Calculated properties

| Formula | Space group | System | Theory | Work function [eV] |
|---|---|---|---|---|
| Zr4CSb2As | P-3m1 | (11-20) surface, 7.2 Å film | r2SCAN | 4.1 |